At the r²SCAN+rVV10 level, a single Ga adatom on W(100) (remark: this method missed its lab check on barriers; the slab's magnetism may be an artefact) shows an E<sub>a</sub> for hopping along the fast-diffusion direction of 1.302 eV, a hopping diffusion barrier E<sub>hop</sub> along the next-easiest direction after the easiest of 1.614 eV and an E<sub>a</sub> for exchange with a surface atom of 2.067 eV.